Calculated properties

| formula | space group | functional | remark | result |
|---|---|---|---|---|
| tetragonal AgSnSeF | P4/nmm | r2SCAN + SOC | The undoped crystal's own electrons and holes change the coefficient by 10 μV/K or more up to 10¹⁸ per cm³ at 900 K, and the second set's often at heavier doping and lower temperature too. Those values hang on the gap, and on giving electrons and holes the same relaxation time. r2SCAN usually makes a gap too narrow. HSE06 gives these bands a gap of 1.60 eV | intrinsic a-axis thermopower at 900 K 4 uV/K |
| trigonal Sr3TeS2 | P-3m1 | HSE06 + SOC | - | intrinsic a-axis thermopower at 900 K -311 uV/K; intrinsic Seebeck coefficient along the c axis at 900 K -1310 uV/K |